1. [Ag(C₂H₄NO₂)₂]⁻(aq), distorted T-shaped, singlet, ligand bound by 2 amine N and 1 carboxyl O; ligand, in any protonation state: glycinate: ωB97M-V/SMD//B3LYP-D4 with no outer waters partial charge on Ag from IAO population analysis 0.64 e, mean intrinsic atomic orbital charge per glycinate ligand -0.82 e, net atomic charge of the most positive H from IAO population analysis 0.332 e